Computed values

V2CrS6 (C2/m, monoclinic), ultrathin sheet, 1L | GAM | WF: 5.81 eV